{"compound": "interstitial H near the interface of amorphous Al2O3 on amorphous InGaZnO4", "system": "2.1 Å into the amorphous InGaZnO4 from interface 1, bonded to 1 O at charge +1, bonded to 1 Zn at charge -1", "method": "TASK", "remark": "one site in one model; a metastable level in HSE06; the same calculation in HSE06 missed its lab check", "thermodynamic transition level ε(0/-1) relative to the valence band maximum of amorphous InGaZnO4 [eV]": 0.78}
{"compound": "O vacancy with an extra NH near the interface between amorphous InGaZnO4 and its amorphous SiO2 overlayer (structural model 2)", "system": "1.3 Å into the amorphous InGaZnO4 from interface 2", "method": "HISS", "remark": "one site in one model; the passivant doesn't stay bonded at the defect; includes a wider rearrangement of the stack; an unsure charge correction; its depth differs with its charge; the same calculation in HSE06 missed its lab check", "thermodynamic transition level ε(+4/+2) relative to the valence band maximum of amorphous InGaZnO4 [eV]": 1.82}